Calculated properties

cubic MoCrS₆ (No. 225) was studied in RPBE, where its total magnetic moment per atom equals 0.15 μB per atom. Ni2PbSb3O8 (Ama2) was studied in PBE+U, where its total magnetic moment per atom equals 0.01 μB per atom. tetragonal Fe₄MnC₂As (No. 140) was studied in DFT (PBE), where its total magnetic moment per atom equals 0.95 μB per atom. tetragonal MnFePt₆ (No. 123) (-0.8% (100) biaxial strain) was studied in DFT (PBE), where its total magnetic moment per atom equals 1.09 μB per atom. Within DFT (PBE), trigonal Co₃Pd₅Ni₂ (No. 156) (+3% strain applied along the [11-20] axis) is found to have a total magnetic moment per atom of 0.84 μB per atom. Within DFT (r2SCAN), Sr2ZrMnO6 (P4/mmm) (remark: not the ground state) is found to have a total magnetic moment per atom of 0.30 μB per atom. Within DFT (r2SCAN), ScInCrO5 (Cmc21) is found to have a total magnetic moment per atom of 0.25 μB per atom. Within DFT (r2SCAN), orthorhombic LiBiCr₂O₆ (No. 35) is found to have a total magnetic moment per atom of 0.40 μB per atom. Within DFT (PBEsol), tetragonal TiVO₄ (No. 119) (at 12 GPa) is found to have a total magnetic moment per atom of 0.14 μB per atom. orthorhombic Mn₃Fe₅ (No. 35) (at 3 GPa) was studied in DFT (PBEsol), where its total magnetic moment per atom equals 1.57 μB per atom. Within DFT (r2SCAN), CuGaCr2Se6 (R3) (+1% uniaxial strain along [0001]) is found to have a total magnetic moment per atom of 0.44 μB per atom. Fe2Ni (I4/mmm) was studied in DFT (LDA), where its total magnetic moment per atom equals 1.86 μB per atom.